- ScKr2F7 [P4mm], (211) surface: r²SCAN surface energy per unit area 0.21 J/m^2
- NRuSc [Pmma, No. 51], spin-unpolarized: r²SCAN volumetric mass density 6.97 g/cm^3, cohesive energy 6.32 eV per atom, density of states at the Fermi level 0.349 per eV per atom
- (110)-oriented KLa$_5$LiMoO$_{18}$Tc$_4$ surface [Pc, No. 7]: r²SCAN surface energy per unit area 1.30 J/m^2
- AsIPb$_2$ [R$\bar{3}$m, No. 166]: r²SCAN+rVV10 shear elastic modulus 21 GPa, Young's modulus of elasticity 54 GPa